Simulation summary

Crystal	Symmetry	System	lab value	Theory	Phonon-limited resistivity at 300 K [μΩ cm]
Hf2O	P-3m1	on the lattice of Ti2O	-	PBEsol	12.6
LaAu2AgZn2	P-3m1	-	-	PBEsol	24.9
alpha-Hf	-	-	resistivity 29.4 μΩ cm (273 K)	PBEsol	29.6
HfTiSi	I4/mmm	-	-	PBEsol	32.0